Calculated properties

| Compound | Space group | Theory | Result |
|---|---|---|---|
| Ta2Co2Zn | P4/mbm | r²SCAN | magnitude of m_s(Co) with SOC 0.73 μ_B |
| LaRhAl11 | C2/m | r²SCAN | La-5d N(E_F) per eV per La atom 0.56; La-4f N(E_F) per eV per La atom 0.17; Rh-4d N(E_F) per eV per Rh atom 0.35; Al-3p N(E_F) per eV per Al atom 0.22 |
| Pd8Ga2Ge | C2/m | r²SCAN | first-neighbor distance r(Pd–Ga) 2.45 Å; first-neighbor distance r(Pd–Ge) 2.46 Å |
| DyI2Cl | C2/m | r²SCAN+rVV10 | electron effective mass along a direction 14° from [100] 0.96 m_0; m_e* along b 1.5 m_0; effective electron mass at 14° to the ab-plane normal 2.3 m_0 |